Computed values

Formula & System & Theory & Remark & Result \\
\hline
W(110), with half a layer of O in threefold hollows (2×1) & reaction [C6H6N]* + Hf(NMe2)4 → NMe2* + [C6H6N]Hf(NMe2)3 (Hf(NMe2)4 = tetrakis(dimethylamido)hafnium) at a full inhibitor layer of aniline (bound by aniline → C6H6N* + ½ H2; 3.5 per nm²), less one molecule per cell,, 1.70 nm² cell, gas at 10 Pa & transition-state theory on r2SCAN+rVV10 & not checked against measurements; from a constrained structure, not a true saddle; with estimated vibrations & log10 of the frequency factor for reaction of the adsorbed molecule in s⁻¹ at 250 °C 8.1; common logarithm of the forward reaction rate coefficient (per second, from the adsorbed state) at 250 °C -11.3 \\
bare TiN(100) surface & reaction [C6H3N3]H* + RuO4 → [C6H3N3]ORuO2(OH)* at a full inhibitor layer of benzotriazole (bound by benzotriazole → C6H4N3* + ½ H2; 5.0 per nm²), 1.78 nm² periodic slab, gas held at 10 Pa & transition-state theory on r2SCAN+rVV10 & not checked against measurements; from a constrained structure, not a true saddle; the adsorbed precursor is ionized, so this holds only at about one per cell; the true top may be higher; with estimated vibrations & log10 of the frequency factor for reaction of the adsorbed molecule in s⁻¹ at 250 °C 10.8 \\